Computed values

W2Fe3Al2 in R3m / DFT-LDA / calculated E_LUMO − E_HOMO 0.000 eV